Formula; Space group; Theory; Result; experimental value
silver aluminum selenide (AgAlSe2); P212121; DFT-r2SCAN; "density 4.90 g/cm³; energy above competing phases 13 meV/atom; cohesive energy 3.61 eV/atom"; AgAlSe2 (chalcopyrite, I-42d): density = 4.99 g/cm³ (298 K)
Al16SiSb15; I-43m; DFT-r2SCAN; "density 4.09 g/cm³; energy above competing phases 27 meV/atom; cohesive energy 3.36 eV/atom; states at Fermi level 0.18 per eV per atom"; -